Computed values

Compound & Symmetry & Case & Method & Remark & Log10 of the permeability in atoms/(m s) (100 °C) & Log10 of the permeability in atoms/(m s) (400 °C) & Log10 of the permeability in atoms/(m s) (800 °C) \\
\hline
platinum dialuminide & Fm-3m & sulfur interstitial migration, at rest S takes a site of Pt and pushes that atom out, under 1 bar each of H2S and H2, as if the solution stayed dilute and no compound formed & r2SCAN+rVV10 + harmonic transition-state theory on rescaled r2SCAN geometries and vibrations & not checked against measurements; the lowest interstitial has a host atom off its site, which may take a high barrier to reach; in the undisturbed crystal it would dissolve less, bind to vacancies much more strongly and perhaps move faster; beyond the dilute limit, so only a formal value & -8.9 & 4.0 & 10.1 \\
zirconium disilicide & Cmcm & fluorine interstitial migration, in the fastest direction, along [100], under 1 bar each of HF and H2, as if the solution stayed dilute and no compound formed & PBEsol + harmonic transition-state theory on rescaled r2SCAN geometries and vibrations & not checked against measurements & -18.6 & -2.3 & 5.3 \\